Computed values

## Hf$_2$ZrPd$_4$Si$_4$ (C2/m, no. 12), $\mathrm{Hf_{Pd}}^{0}$ defect, 33-site supercell, all Δμ = 0 relative to the elemental phases
vdW-DF-cx results
remark: doubtful: it includes the strain energy of another functional's geometry
ΔE$_f$: 2.10 eV

## Cr$_3$CoTe$_8$ (C2/m, no. 12), two-dimensional crystal, layer number N = 1
DFT-r2SCAN results
total magnetic moment per atom: 0.67 μ_B/atom

## CuInSn$_2$ (P4/mmm, no. 123)
DFT-PBEsol results
mean density of states in a window of roughly ±0.2 eV centred on E$_F$: 0.434 states/eV per atom

## HfZr$_3$NbN$_5$ (Cm, no. 8), $\mathrm{O_{N}}$ defect (site 5 of 5), 1/15 substitution
OFR2 results
mean density of states in a window of roughly ±0.4 eV centred on E$_F$: 0.331 states/eV per atom

## CaLaPd4Ge2 (P-6m2), (11-20) surface, 4.3 Å film
DFT-HSE06 results
mean density of states in a window of roughly ±0.2 eV centred on E$_F$: 0.396 states/eV per atom

## Tl$_2$ZnF$_4$ (I4/mmm, no. 139)
DFT (LDA) results
calculated E$_{gap}$: 3.26 eV

## CaCu$_2$O$_3$ (Pmmn, no. 59), $\mathrm{Nb_{Ca}}$ defect, 1/8 substitution
DFT-r2SCAN results
mean density of states in a window of roughly ±0.4 eV centred on E$_F$: 0.335 states/eV per atom

## Ba$_2$TaRuO$_6$ (Cmmm, no. 65), $\mathrm{F_{O}}$ defect (next to 2 Ru), 1/18 substitution
DFT (LDA) results
remark: doubtful: it includes the strain energy of another functional's geometry
substitution energy: -0.09 eV

## NiIn3 (P42/mnm), (100) surface, 16.9 Å film
HSEsol results
calculated E$_{gap}$: 0.00 eV

## RhTeBr, $\mathrm{S_{Br}}$ defect in a sheet, 1/12 substitution
mTASK results
total spin moment per cell: 1 Bohr magnetons
maximum spin magnetic moment on a single atom: 0.274 Bohr magnetons

## Pd$_2$P (Fm$\bar{3}$m, no. 225), (110) surface, 10.0 Å thick
DFT-HSE06 results
mean density of states in a window of roughly ±0.2 eV centred on E$_F$: 0.499 states/eV per atom

## Ti6MnP2 (P-62m)
DFT-PBEsol results
wavenumber of the lowest-lying optical phonon at the Brillouin zone centre (negative if imaginary): 98.63 1/cm

## Fe$_2$Co$_3$ (P$\bar{6}$m2, no. 187), $\mathrm{Ru_{Fe}}$ defect (site 1 of 2), with 25% ruthenium
PBEsol+DMFT results
largest long-lived d-shell local moment in the paramagnetic state: 0.684 Bohr magnetons
instantaneous d-shell moment (maximum over sites): 1.945 Bohr magnetons

## Sc$_4$TiIn$_5$ (P4/mmm, no. 123)
DFT (LDA) results
mean density of states in a window of roughly ±0.2 eV centred on E$_F$: 1.062 states/eV per atom
maximum spin magnetic moment on a single atom: 0.003 Bohr magnetons

## La$_2$Ni$_3$IrGe$_4$ (Cmm2, no. 35), $\mathrm{In_{Ge}}$ defect (next to 2 Ir and 2 Ni), 1/12 substitution
MACE-MPA-0 (machine-learned potential) results
substitution energy: 0.79 eV

## Rh$_4$Ni$_5$ (I4/mmm, no. 139), (100) surface, 7.7 Å thick
DFT-HSE06 results
remark: doubtful: the cells may be in different spin or electronic states, so their differences needn't come from the stated change
mean density of states in a window of roughly ±0.2 eV centred on E$_F$: 0.262 states/eV per atom
spin polarization near the Fermi level: -20.93 %

## Ti$_2$Nb$_3$N$_5$ (C2/m, no. 12), (010) surface, 8.6 Å thick
r2SCAN+SOC results
remark: doubtful: it includes the strain energy of another functional's geometry
specific surface energy: 1.29 J/m²

## Pd$_3$AgCu$_2$ (P4/mmm, no. 123), $\mathrm{H_{i}}^{0}$ defect, 24 atoms per supercell
MS-B86bl results
mean density of states in a window of roughly ±0.4 eV centred on E$_F$: 0.912 states/eV per atom

## Pb$_6$S$_5$Te (P2/m, no. 10), (110) surface, 7.3 Å thick
r2SCAN+rVV10 results
VBM depth below vacuum: 5.29 eV

## WOF3 (Cmcm), sheet, 1 layer
HSEsol results
mean density of states in a window of roughly ±0.2 eV centred on E$_F$: 0.466 states/eV per atom

## Pd$_8$Cu$_2$In (C2/m, no. 12), (001) surface, 11.8 Å thick
DFT-HSE06 results
mean density of states in a window of roughly ±0.2 eV centred on E$_F$: 0.439 states/eV per atom

## Mn$_2$FeB$_2$ (P4/mbm, no. 127)
MACE-MPA-0 (machine-learned potential) results
second-order elastic constant C$_{44}$: 241.2 GPa
Voigt-Reuss-Hill Poisson ratio ν$_{VRH}$: 0.185
speed of sound (longitudinal, polycrystalline): 7.758 km/s
transverse sound velocity v$_t$ of the polycrystalline aggregate: 4.822 km/s
θ$_D$ from elastic constants: 782.0 K

## SrNbNO$_2$ (I4cm, no. 108)
DFT-r2SCAN results
second-order elastic constant C$_{44}$: 92.72 GPa
Voigt-Reuss-Hill Poisson ratio ν$_{VRH}$: 0.214
speed of sound (longitudinal, polycrystalline): 6.491 km/s
transverse sound velocity v$_t$ of the polycrystalline aggregate: 3.913 km/s
θ$_D$ from elastic constants: 541.9 K

## MoNi$_3$ (P6$_3$/mmc, no. 194), $\mathrm{Co_{Mo}}$ defect, 1/6 substitution
DFT-PBEsol results
substitution energy: 0.15 eV

## Hf$_3$Zr$_3$CN$_3$ (Cm, no. 8), vanadium incorporated on the hafnium sublattice (next to 3 N), 1/9 substitution
r2SCAN+SOC results
remark: doubtful: it includes the strain energy of another functional's geometry
substitution energy: 1.28 eV

## RuPtAl$_4$ (R$\bar{3}$m, no. 166), (11$\bar{2}$0) surface, 6.2 Å thick
DFT-PBEsol results
specific surface energy: 1.50 J/m²

## PtPdAuBi (F$\bar{4}$3m, no. 216), $\mathrm{V_{Au}}^{0}$ defect, 32 atoms per supercell
DFT-PBEsol results
average outward relaxation of the first-neighbor shell around the defect: 0.047 angstrom
largest atomic shift in the host crystal: 0.244 angstrom

## K$_4$H$_3$F (I4/mmm, no. 139), $\mathrm{V_{K}}^{0}$ defect (next to 2 F and 4 H), 32-site supercell, all Δμ = 0 relative to the elemental phases
SevenNet-l3i5+D3(BJ) (machine-learned potential) results
ΔE$_f$: 2.23 eV

## YIn3Te4 (R-3m), neutral Te vacancy (next to 3 In and 3 Y), 32-atom cell, from the pure elements
MACE-MPA-0 (machine-learned potential) results
ΔE$_f$: 2.38 eV

## HfPtAl (P-62m)
HISS+SOC results
calculated E$_{gap}$: 0.00 eV

## TiMo$_2$Si$_2$C$_5$ (P3m1, no. 156)
DFT-r2SCAN results
unit cell dimension a: 3.162 angstrom
length of lattice vector c: 13.72 angstrom

## TaMo$_2$Si$_6$ (C222, no. 21), $\mathrm{V_{Mo}}^{0}$ defect, 36-site supercell, all Δμ = 0 relative to the elemental phases
DFT-PBEsol results
ΔE$_f$: 3.30 eV